When Cr₃CoAs₄ (P2/m, monoclinic) is calculated with DFT-PBEsol, the average of the 8 shortest interatomic distances from the Co site is 2.479 Å.